1. NbW3S5Te3 (space group P3m1), P substituting for S (site 3 of 5), 1 in 15: vdW-DF2 energy of substitution 1.19 eV
2. Rb2AgAuH6 (rubidium silver gold hydride) (space group I4/mmm), (100) face, film 5.8 angstroms in thickness: LAK conduction band minimum below the vacuum level 1.67 eV
3. Ti3RuPd4 (space group P4/mmm): hybrid DFT (HSE06) density of states N(E) averaged over approximately E_F ± 0.2 eV 0.363 states/eV per atom
4. La2Cu3Al intermetallic (space group P6_3/mmc): DFT-PBEsol volume 18.6 Å^3/atom
5. KLiPdCl6 (potassium lithium palladium chloride) (space group P312), neutral interstitial Cl, 27 atoms per supercell: DFT-PBEsol calculated widest gap in the density of states around E_F 1.093 eV, calculated highest occupied to lowest unoccupied eigenvalue gap 0.073 eV
6. BaAgI3 (barium silver iodide) (space group C2/m), (001) face, film 10.2 angstroms in thickness: DFT (r2SCAN) ionization energy 5.97 eV
7. HfAuAl intermetallic (space group P-6m2): hybrid DFT (HSE06) (remark: doubtful: it includes the strain energy of another functional's geometry) heat of formation -0.59 eV/atom
8. K2Te5 (potassium telluride) (space group C2/m), neutral K vacancy, K-rich limit, 28-atom supercell: DFT (r2SCAN) formation energy 2.77 eV
9. ScHf2Zr4 intermetallic (space group R-3m), (11-20) face, film 6.4 angstroms in thickness: DFT (r2SCAN) work function Φ 3.17 eV
10. Sn4Ge4SeSTe6 (space group P-1): SevenNet-0 (machine-learned potential) VRH shear modulus G 25.18 GPa, isotropic Young's modulus in the Voigt–Reuss–Hill (VRH) scheme 63.02 GPa, highest phonon frequency at q = 0 for the cell used in the calculation 152.1 cm-1, Poisson's ratio (Voigt–Reuss–Hill average) 0.251, longitudinal sound velocity v_l (polycrystalline) 3.563 km/s, isotropic aggregate V_S 2.054 km/s
11. In2MnZr2S6 (indium manganese zirconium sulfide) (space group C2/m), (010) face, film 16.3 angstroms in thickness: DFT (r2SCAN) (remark: not the ground state) conduction band minimum below the vacuum level 4.47 eV
12. Pb2SeTe (space group I41/amd), (100) surface, 9.4 Å film: hybrid DFT (HSE06) surface energy 0.17 J m-2
13. Ba2PdSe (barium palladium selenide) (space group R-3m): DFT-PBEsol lowest optical-branch frequency at the BZ center (negative for an imaginary mode) 67.45 cm-1
14. A15 Nb3Te, Te-site N, 1 of 8 replaced: hybrid DFT (HSE06) energy of substitution 3.33 eV
15. AgCuAl4 intermetallic (space group P3m1), (11-20) face, film 5.7 angstroms in thickness: HISS (remark: doubtful: the cells may differ in a second way, such as a distortion that only some of them made, so their differences needn't come from the stated change) work function Φ 4.34 eV
16. MgHgZnS3 (magnesium mercury zinc sulfide) (space group C2), Hg-site Au, 1 of 5 replaced: hybrid DFT (HSE06) (remark: doubtful: it includes the strain energy of another functional's geometry) energy of substitution 1.57 eV
17. SnCuScSe2Te (space group Cmcm), Sn-site Tl, 1 of 6 replaced: BEEF-vdW density of states N(E) averaged over approximately E_F ± 0.4 eV 0.168 states/eV per atom
18. BiMnSe2Br(010) surface (space group Pnma), film 8.0 angstroms in thickness: r2SCAN+rVV10 (remark: not the ground state) ionization energy 5.45 eV
19. ScPdAg intermetallic (space group Cmcm): r2SCAN+SOC volume 17.5 Å^3/atom
20. Ba3RuN3 (barium ruthenium nitride) (space group P6_3/m), neutral Ru vacancy, 28 atoms per supercell, pure elements as reference: MACE-MPA-0 (machine-learned potential) formation energy 2.42 eV
21. Fe6BSi2 (space group P-62m): hybrid DFT (HSE06) net magnetization 1.56 Bohr magnetons per atom
22. V2MgO2F8 (space group C2/m): HISS calculated band gap 6.41 eV
23. LaYRhCu (space group F-43m), (110) surface, 9.9 Å film: r2SCAN+SOC surface energy 0.88 J m-2
24. Sc2In2GaN5 (space group Immm), (010) surface, 4.6 Å film: hybrid DFT (HSE06) ionization energy 4.67 eV